PBEsol+DMFT gives a TiNbMnRu(110) slab in F$\bar{4}$3m (6.5 Å thick film) a maximum long-time d-shell magnetic moment in the paramagnetic phase of 2.721 μ_B and a largest equal-time local magnetic moment of any d shell of 3.122 μ_B.
r2SCAN+D3(BJ)-ATM gives a VSiO$_3$(001) slab in C2/c (9.9 Å thick film) (remark: not the ground state) a largest atomic spin magnetic moment of 2.357 μ_B.
vdW-DF-cx predicts that V substituting for Co in Co2B in I4/mcm (6.25% V) has a mean density of states in a window of roughly ±0.4 eV centred on E$_F$ of 1.079 states/eV per atom, an electron spin polarization in an energy window around E$_F$ of -38.34 %, a total magnetic moment per cell of 12.05 μ_B and a largest atomic spin magnetic moment of 1.136 μ_B.
LDA predicts that substitutional sodium on the barium site (NaBa) (20-fold site) in β-K2SO4-type dibarium silicate (sublattice concentration 1/8) (remark: doubtful: it includes the strain energy of another functional's geometry) has a substitution energy of 5.3 eV.
HSE06 predicts that Li4Al2GaBSe8 in C2 has a formation enthalpy of -1.0 eV atom⁻¹.
WC gives ScZn$_2$Ge in P4/mmm a mean density of states in a window of roughly ±0.4 eV centred on E$_F$ of 0.315 states/eV per atom.
PBEsol+D3 predicts that Mg$_8$O$_2$AsS$_5$ in Cc (middle pair) has a total magnetic moment per cell of 2 μ_B and a largest atomic spin magnetic moment of 0.600 μ_B.
HSE06+D3(BJ) gives Nb$_3$S$_4$ in P$\bar{3}$m1 a mean density of states in a window of roughly ±0.2 eV centred on E$_F$ of 0.228 states/eV per atom.
PBEsol gives MgMn$_5$Se$_6$ in P$\bar{6}$2m a formation enthalpy of -0.3 eV atom⁻¹.
r²SCAN predicts that CaScSe2 in P4/nmm has a V/N of 23 Å³/atom.
PBEsol gives a (110) thin film of ScHfZn$_2$ (thickness of about 9 Å, with substitution of the outermost Hf by Y) a mean distance to the closest neighbouring atom of 2.804 Å, a thickness d from the bottommost to the topmost atom of 7.626 Å and a nearest-neighbour distance from a substitution site to the rest of the slab of 2.969 Å.
OFR2 gives Sb substituting for Ir in B2 IrAl in Pm-3m (1 in 16) a substitution energy of 5.2 eV.